Computed values

Within SevenNet-0 (machine-learned potential), As-site Si (SiAs) in CuAsSe (Pnma) (site fraction 1/8) is found to have a substitutional energy of -0.21 eV.